First-principles data

KAlHf2O6 [P4/mmm]; DFT-r2SCAN; formation enthalpy -2.7 eV/atom